Computed values

Q: What does r2SCAN give for cubic NiCu₃ (Pm-3m)?
A: The volume is 11.1 Å³ per atom.